hydroxylated monoclinic ZrO2(001), with 7.5 bridging OH per nm², C atom (in C3H9Si; bonded to 3 H and Si; one of 3 alike) of the adsorbed product of the step O-H* + SiMe3(NMe2) → O-SiMe3* + HNMe2, coverage 0.93 per nm² / r2SCAN+rVV10 (remark: the product may have lower forms) / length of the C–H bond: 1.09 Å / length of the C–Si bond: 1.87 Å / z coordinate relative to the highest non-hydrogen atom of the slab without adsorbate: 2.3 Å
Ga-site Cu near the a-Al$_2$O$_3$/a-InGa$_3$Zn$_2$O$_8$ interface, d = 0.4 Å from interface 1 into a-InGa$_3$Zn$_2$O$_8$, local coordination 4 × O / TASK (remark: one site in one model; one charge is only metastable; the glass itself may hold the carrier; includes a wider rearrangement of the stack; not converged with the cell's size; its depth differs with its charge) / thermodynamic transition level ε(+3/0) relative to the valence band maximum of amorphous InGa$_3$Zn$_2$O$_8$: -0.09 eV
cubic diamond (C), O$_\text{C}$–S$_\text{C}$ center, charge +1, Cs symmetry, atom: the defect's S, with 3 C as neighbours / DFT-r2SCAN / Einstein wavenumber ν̃_E in the stiffest direction with the remaining atoms held fixed: 640 cm-1 / Einstein wavenumber along the intermediate principal axis (all other atoms fixed): 625 cm-1 / single-atom vibrational frequency in the softest direction with all other atoms frozen: 515 cm-1
single rhodium adatom at an A-type step, with its square microfacet, on Hf(0001) / transition-state theory on PBEsol (remark: the same calculation in r2SCAN+rVV10 missed its lab check on barriers) / rate constant k(25 °C) per path for hops along the step's lower edge: 0.97 s⁻¹ / rate constant k(100 °C) per path for hops along the step's lower edge: 320 s⁻¹ / rate constant k(250 °C) per path for hops along the step's lower edge: 240000 s⁻¹ / rate constant k(400 °C) per path for hops along the step's lower edge: 9.3e+06 s⁻¹
c-BN, B$_\text{i}$, M$_{tot}$ = 0 μ_B at q = +1, M$_{tot}$ = 1 μ_B at q = 0, metastable state at q = 0 / HISS (remark: such values missed their lab check) / vertical optical emission energy, conduction band to defect, charge +1 before capture: 1.00 eV / vertical photoionisation energy for electron release from charge state 0: 2.49 eV / E$_{em}$^vert (h⁺ capture, initial q = 0): 4.16 eV / optical ionization energy (vertical) for hole detrapping from charge +1: 5.65 eV
amorphous In-Ga mixed oxide with a molar In-to-Ga ratio of 2:1, Ga atom (bonded to 5 O; 3.49 Å from the defect) at interstitial H (charge -1; as a hydroxyl; nearest metals In at 2.6 Å, In at 2.8 Å, In at 2.8 Å, In at 2.8 Å and Ga at 2.8 Å) / HSE06 on r2SCAN geometries (remark: such values missed their lab check; a learned potential made the glass; metals trap two of the electrons, and in HSE06 such forms are almost never as stable as charge +1; includes a lasting rearrangement of the glass) / quadrupole interaction constant C_Q of the ⁷¹Ga nucleus: -23.2 MHz
[Ru(SO$_4$)(H$_2$O)$_5$] = [Ru(SO$_4$)(OH)(H$_2$O)$_4$]⁻ + H⁺ in aqueous solution, ligand, in any protonation state: sulfate / ωB97M-V/C-PCM//B3LYP-D4 with no outer waters and a literature proton hydration energy (remark: the same calculation in ωB97M-V/SMD missed its lab check; a structure keeps a stray imaginary mode) / acid dissociation constant (pKa) at 25 °C: 12.3
amorphous HfO2 between TaN(001) electrodes with 4.8 more O per nm², interstitial H (3.2 Å into the electrode from the electrode's outer plane; nearest its centre are H at 0.0 Å, Ta at 1.7 Å and Ta at 1.8 Å) in a stack / PBEsol on r2SCAN geometries (remark: atoms' shifts narrowly missed their lab check; one small model of the interface; the stack has a lower, rebuilt form) / defect-induced initial-state ΔE$_B$(Ta 4f) for one atom at a distance of 1.7 Å from the defect center: -0.31 eV / defect-induced chemical shift of the tantalum 4f binding energy (initial state, one atom, lower-valued of 2 environments at 1.8 Å from the defect centre): 0.05 eV / defect-induced Ta 4f XPS binding energy shift in the initial-state approximation for the one atom of the higher-valued of 2 types located 1.8 Å from the center of the defect: 0.21 eV / defect-induced initial-state ΔE$_B$(N 1s) for one atom at a distance of 2.1 Å from the defect center: -0.94 eV / defect-induced chemical shift of the nitrogen 1s binding energy (initial state, one atom, lower-valued of 2 environments at 2.2 Å from the defect centre): -0.36 eV / defect-induced N 1s XPS binding energy shift in the initial-state approximation for the one atom of the higher-valued of 2 types located 2.2 Å from the center of the defect: -0.16 eV
In$_2$O$_3$ (amorphous), O atom (bonded to 4 In; 2.76 Å from the defect) at interstitial H (charge -1; as a hydroxyl; nearest metals In at 2.4 Å, In at 2.5 Å, In at 2.7 Å, In at 2.9 Å and In at 2.9 Å) / DFT-r2SCAN (remark: such values missed their lab check; a learned potential made the glass; it may ionize in a larger cell; metals trap two of the electrons, and in HSE06 such forms are almost never as stable as charge +1; includes a lasting rearrangement of the glass) / ¹⁷O quadrupolar coupling constant C_Q: -1.32 MHz / η (EFG): 0.26
clean Mo(110) surface after addition of 1.2 S/nm², recoil ejection of Mo from the surface, θ = 0° kick along the outward normal to Mo, 7.748 eV, anchored by 10 Mo-Mo and 1 Mo-S bonds, 1.66 Å below the highest atom, 0.84 nm² cell, 0 K, single trajectory / r2SCAN molecular dynamics / out-of-plane kinetic energy of the molybdenum atom at 14.56 fs: 6.82 eV / out-of-plane kinetic energy of the molybdenum atom at 27.2 fs: 5.57 eV / out-of-plane kinetic energy of the molybdenum atom at 44.22 fs: 4.27 eV / out-of-plane kinetic energy of the molybdenum atom at 63.65 fs: 3.17 eV / out-of-plane kinetic energy of the molybdenum atom at 82.48 fs: 2.27 eV / out-of-plane kinetic energy of the molybdenum atom at 112.13 fs: 1.33 eV
clean Sb-terminated Si(001)-(2×1), neutral Te atom on Si's site, cell cross-section 2.36 nm² parallel to the surface / r2SCAN+rVV10 (remark: this method missed its lab check) / E$_{seg}$, 9th → 2nd layer (negative if favorable): -0.78 eV / E$_{seg}$(9→3), inter-row site, negative = favourable: -0.03 eV / energy of the atom in the fourth layer under a dimer row relative to the ninth layer: 0.23 eV / E$_{seg}$(9→6), negative = favourable: -0.04 eV
Cu$_2$O(111) (clean surface), Hf atom (in C13H17HfO; bonded to O and 10 C, and to O of the surface) of reacted Hf(MeCp)2Me(OMe) (split into C13H17HfO (on O) and CH3 (on Cu)), adsorbed at an areal density of 0.81/nm² / HSE06 ΔSCF on r2SCAN+rVV10 geometries (remark: not checked against measurements; another termination may be more stable; the surface is metastable, as it has a lower form; includes a rearrangement of the slab; other products may be lower; less sure, as electrons probably drifted into a level that the hole pulls down; less sure for a transition metal in a compound) / core-level Hf 4f7/2 binding-energy shift (relative to Hf bonded to O and 11 C in gaseous Hf(MeCp)2Me(OMe)): 0.77 eV
amorphous In-Zn mixed oxide with a molar In-to-Zn ratio of 2:1, O atom (bonded to 3 In; to 3 In and 1 Zn without the defect; 3.94 Å from the defect) at an O vacancy (charge +2; the missing O was bonded to 3 In and 1 Zn; nearest metals Zn at 2.1 Å, In at 2.4 Å, In at 2.5 Å, In at 3.0 Å and Zn at 3.7 Å) / DFT-r2SCAN (remark: such values missed their lab check; a learned potential made the glass; includes a lasting rearrangement of the glass) / ¹⁷O quadrupolar coupling constant C_Q: 4.38 MHz / η (EFG): 0.21
lone Nb adatom on pristine Ge(100) (asymmetric dimers, p(2×2) periodicity), prior to any reaction with the substrate / HSE06+D3(BJ)//r2SCAN+rVV10 (remark: the same calculation in r2SCAN+rVV10 missed its lab check; may include a change of the surface itself) / binding energy relative to the free atom (positive = bound): 5.53 eV
ZrCp(NMe2)3 adsorbed on W(110), with half a layer of O in threefold hollows (2×1), associative (non-dissociative) adsorption at 0.88 nm⁻² / rev-vdW-DF2 (remark: at best metastable, as a reacted form is lower in r2SCAN+rVV10) / shortest adsorbate–surface Zr–O distance: 2.20 Å
amorphous In-Ga-Zn oxide (In:Ga:Zn = 4:1:1), In atom (bonded to 5 O; 2.61 Å from the defect) at interstitial H (charge +1; as a hydroxyl; nearest metals Zn at 2.3 Å, Ga at 2.5 Å, In at 2.6 Å, In at 3.4 Å and In at 3.4 Å) / HSE06 on r2SCAN geometries (remark: such values missed their lab check, which had only other elements; a learned potential made the glass; includes a lasting rearrangement of the glass; the sign means little, as η is near 1) / ¹¹⁵In C_Q: -335 MHz
alpha-quartz SiO2 (space group P3221), Sn on Si's site next to interstitial Cu, charge 0, spin 1/2, about C1 symmetry, nucleus: O with 1 Si at 1.60 Å and 1 Sn at 1.96 Å, 1.96 Å from the atom with the most spin / DFT-HSE06 (remark: this charge is never the stable one) / spin-up minus spin-down p occupation in the atom's PAW sphere: 0.082 electrons
AlHF2 adsorbed on Al-terminated NiAl(100) / rev-vdW-DF2 / shortest adsorbate-surface Al-Al bond length: 2.81 Å / shortest F-Al distance (adsorbate F, surface Al): 1.83 Å / Al–F bond length in the adsorbate: 1.88 Å / Al–H bond length in the adsorbate: 1.58 Å
an O vacancy near the interface of amorphous HfO2 on amorphous Al2O3, 1.9 Å into the amorphous HfO2 from interface 1, at a site bonded to 3 Hf / DFT-r2SCAN (remark: one site in one model; the same calculation in HSE06 missed its lab check) / effective correlation energy U (negative for negative-U behavior), charge state 0: 0.27 eV / effective correlation energy U (negative for negative-U behavior), charge state -1: 0.24 eV
AlN, Ge$_\text{Al}$–Zn$_\text{Al}$ center, most favourable atomic arrangement for each defect charge / DFT-HSE06 (remark: the pair may not be bound; not checked against measurements) / CTL (0/-2) referenced to the valence band edge, cell volume changed hydrostatically by -1.5%: 5.278 eV / CTL (0/-2) referenced to the valence band edge, cell volume changed hydrostatically by +1.5%: 5.093 eV / Fermi level above E$_V$ at which the stable charge state changes between 0 and -2, with -2% biaxial strain in the (001) plane: 5.422 eV / Fermi level above E$_V$ at which the stable charge state changes between 0 and -2, with +2% biaxial strain in the (001) plane: 4.910 eV / (0/-2) charge transition level above the VBM at -1% strain under uniaxial stress along [100], most favorable defect orientation: 5.232 eV / (0/-2) charge transition level above the VBM at +1% strain under uniaxial stress along [100], most favorable defect orientation: 5.135 eV
amorphous 5:1:3 indium-gallium-zinc oxide, In atom (bonded to 5 O; 3.30 Å from the defect) at an O vacancy holding one H (charge -1; as H on metal; the missing O was bonded to 2 In and 2 Zn; nearest metals Zn at 1.7 Å, Zn at 2.0 Å, In at 2.3 Å, In at 2.4 Å and Ga at 3.5 Å) / HSE06 on r2SCAN geometries (remark: such values missed their lab check, which had only other elements; a learned potential made the glass; it may ionize in a larger cell; metals trap two of the electrons, and in HSE06 such forms are almost never as stable as charge +1) / ¹¹⁵In C_Q: 246 MHz
clean (111) surface of Cu, reaction ZnEt* → Zn* + Et* (further dissociation; following ZnEt2 → ZnEt* + Et*; the grafted Zn is bonded to three Cu of the surface), cell cross-section 0.88 nm² parallel to the surface / RPBE//r2SCAN+rVV10 (remark: not checked against measurements; other bonds change too) / E$_{act}$: 1.33 eV / barrier for the reverse reaction: 0.22 eV
sinoite (Si$_2$N$_2$O), B$_\text{Si}$–O$_\text{N}$ center, charge +1, spin 1/2, about C1 symmetry, nucleus: Si with 1 O at 1.61 Å and 3 N at 1.70 to 1.84 Å, 1.84 Å from the atom with the most spin / DD-PBE0 on HSE06 geometries / net unpaired spin inside the atomic Voronoi polyhedron: -0.006 electrons
β-Si$_3$N$_4$(0001) with NH$_2$ and NH coverages of 6.0 and 6.0 nm⁻², etch step (*N)2(*NH)Si(CH3) + H2O(g) → (*N)2(*NH)Si(OH) + CH4(g) (H2O replacing CH3), computational cell spanning 1.50 nm² in the surface plane / r2SCAN+rVV10 (remark: this method missed its lab check on barriers; a lower path may exist; the saddle may be that of another motion) / reaction barrier measured from the adsorbed initial state: 3.09 eV / TS energy relative to isolated reactants: 2.53 eV / backward barrier from the surface-bound products: 4.28 eV
θ-Al$_2$O$_3$ (space group C2/m), N$_\text{O}$–V$_\text{O}$ center, net charge 0, spin state S = 1/2, lattice sites: O (3 × Al, d$_{avg}$ = 1.83 Å) and O (4 × Al, d$_{avg}$ = 1.93 Å), symmetry ~Cs / r2SCAN on HSE06 geometries (remark: this charge is never the stable one) / total aluminum spin population: 0.68 electrons / total nitrogen spin population: 0.04 electrons / total oxygen spin population: 0.28 electrons
substitutional Al on the Ga site near the interface of Al$_{0.25}$Ga$_{0.75}$N grown pseudomorphically on GaN(0001), 3.6 Å into the GaN from interface 1, the Ga face, (0001), of GaN against Al0.25Ga0.75N, at a site bonded to 4 N, Fermi level at the VBM of GaN, against fcc Al and α-Ga / DFT-HSE06 (remark: one site in one model; a hybrid's energy for a metal is a doubtful reference; not checked against measurements) / ΔE$_f$, charge state 0: -1.86 eV
hexagonal MoC (space group P$\bar{6}$m2), vacancy-assisted Cd migration, substituting for C, as a complex with a vacant C site / DFT-r2SCAN (remark: not checked against measurements; the host rearranges differently round the pair and the lone vacancy) / solute–vacancy binding energy (positive = attractive): 0.67 eV
bare Pt(111), ordered monolayer of the alcohol C10H5F17O (R-OH → RO* + ½ H2, R = 1H,1H,2H,2H-perfluorodecyl), 3.75 molecules per nm², 1 per cell / BEEF-vdW on rev-vdW-DF2 geometries (remark: not checked against measurements) / energy of reaction per attached molecule starting from the unfunctionalised substrate and the gas (negative if downhill): -0.03 eV / work function Φ of the uncoated substrate: 5.92 eV
aqueous-phase Si–N bond breaking by H$_3$PO$_4$ in silicon nitride modeled by the SiF$_3$-NHSi(NH$_2$)$_3$ cluster, 3 extra explicit H2O, [etchant] = 1 M, associative pathway / PBE0-D3(BJ)/SMD//B3LYP-D4 (remark: this method missed its lab check) / relative free energy of the product complex (PC) at 25 °C, with the sum of the isolated reactants set to zero: -61.1 kJ mol⁻¹
gaseous cyclopentanone / G0W0@ωB97X-D3(BJ)//ωB97X-D3(BJ) (remark: not checked against measurements) / binding energy of occupied level 14, counted from the highest, with levels of like energy grouped: 22.4 eV / binding energy of occupied level 15, counted from the highest, with levels of like energy grouped: 23.5 eV / binding energy of occupied level 16, counted from the highest, with levels of like energy grouped: 26.5 eV / binding energy of occupied level 17, counted from the highest, with levels of like energy grouped: 32.0 eV
amorphous In-Zn mixed oxide with a molar In-to-Zn ratio of 1:3, Zn atom (bonded to 4 O; 3.48 Å from the defect) at an O vacancy (charge +2; the missing O was bonded to 1 In and 3 Zn; nearest metals Zn at 2.1 Å, Zn at 2.1 Å, In at 2.5 Å, Zn at 2.8 Å and In at 3.3 Å) / DFT-r2SCAN (remark: such values missed their lab check; a learned potential made the glass; the sign means little, as η is near 1) / C_Q (e²qQ/h) of ⁶⁷Zn: -17.0 MHz / η (EFG): 0.99
4H-SiC, Mg$_\text{Si}$–S$_\text{C}$ center, 4H polytype, charge +1, spin 1/2, on the quasi-cubic site of C and the quasi-cubic site of Si, about C1 symmetry, nucleus: Si with 4 C at 1.85 to 1.90 Å, 1.85 Å from the atom with the most spin / r2SCAN on HSE06 geometries (remark: the isotropic part lacks core polarization) / isotropic hyperfine interaction with the ²⁹Si nucleus: 22.8 MHz / A$_{dip}$(²⁹Si) (A∥ = A$_{iso}$ + 2A_dip): -0.36 MHz